Simulation summary

Crystal & Space group & Case & Functional & Strain energy per atom [meV atom⁻¹] & Stress along the uniaxial loading direction (positive for tension) [GPa] \\
\hline
Sn$_3$SeS$_5$ & R3 & -0.75% [11$\bar{2}$0] uniaxial strain & rVV10 & 0.414 & -0.733 \\